HSE06+D3 predicts that Al<sub>2</sub>GaInSb<sub>4</sub> in I-42m, No. 121 has a calculated least direct gap of 1.57 eV, a calculated band gap with spin-orbit coupling of 1.09 eV, a density of 5.16 g/cm³ and an energy above competing phases of 5 meV/atom.
HSE06+D3 gives chalcopyrite InGaP2 in I-42d a calculated least direct gap of 2.22 eV, a calculated band gap with spin-orbit coupling of 2.19 eV, a density of 4.64 g/cm³ and an energy above competing phases of 10 meV/atom. When Ga0.5In0.5P (alloy, F-43m) is measured, the band gap is 1.85 eV (direct). When In0.5Ga0.5P (alloy) is measured, the band gap is 1.99 eV (13 K, direct).